DFT results

Task: estimate the ωB97M-V//ωB97X-D3(BJ) result for the gas-phase ligand exchange Ni(CH2CHCH2)Cp + SiF4 → NiCpF + SiF3CH2CHCH2 (remark: not checked against measurements).
Answer: enthalpy change from the isolated reactants to the transition state of step 1 of 2 on the S = 1 surface at 298 K 93.5 kJ/mol